Crystal & Space group & System & Method & Remark & Result \\
\hline
scandium orthoaluminate (ScAlO$_{3}$) & R3c, no. 161 & (11$\bar{2}$0) surface, d$_{slab}$ = 5.1 Å & DFT-PBEsol & - & CBM depth below vacuum 2.90 eV \\
BiRuO3 & R3c & Sn substituting for Bi, 1 in 6 & DFT-PBE & doubtful & D(E) averaged from about 0.4 eV below to about 0.4 eV above E$_{F}$ 0.540 states/eV per atom \\
TiTaSi4 & Amm2 & neutral Ti vacancy, 30-atom cell, from the pure elements & rev-vdW-DF2 & doubtful: it includes the strain energy of another functional's geometry & defect formation energy 1.90 eV \\
KScSTe(11$\bar{2}$0) & R3m, no. 160 & d$_{slab}$ = 8.1 Å & DFT-PBE & - & mean distance to the closest neighbouring atom 2.721 Å; slab thickness d between the centres of the outermost atoms 7.032 Å; separation of the closest pair of atoms 2.454 Å \\